Formula  Symmetry  System  Theory  Result
monoclinic HfGe2SiO8  No. 10  -  PBE0@PBE  calculated VBM–CBM gap 4.5 eV
monoclinic SnGeO4  No. 14  -  DFT-PBEsol  minimum distance between any two atoms 1.877 Å
tetragonal PbCa3F8  No. 123  gold incorporated on the lead sublattice (Au_Pb), 1 of 4 replaced  DFT-PBE  substitutional energy 5.6 eV
trigonal CuScTe2  No. 156  (11-20) slab, 8.5 Å slab  DFT-PBE  average nearest-neighbor distance ⟨d_NN⟩ 2.634 Å; slab thickness d between the centres of the outermost atoms 6.886 Å; minimum distance between any two atoms 2.556 Å
rhombohedral SnIn3Au2  No. 160  (11-20) slab, 4.6 Å slab  DFT-PBEsol  average nearest-neighbor distance ⟨d_NN⟩ 2.814 Å; slab thickness d between the centres of the outermost atoms 2.602 Å; minimum distance between any two atoms 2.799 Å
orthorhombic Ge2NBr  No. 31  ultrathin sheet, number of layers: 2  DFT (LDA)  electron affinity (EA) 4.8 eV
Sn4Si3GeO16  Immm  -  DFT-PBEsol  bulk modulus B 233 GPa
monoclinic PdNiPt6Si8  No. 6  -  MACE-MPA-0 (machine-learned potential)  polycrystalline transverse sound velocity 2.481 km/s; Debye temperature Θ_D from the average sound velocity 337.6 K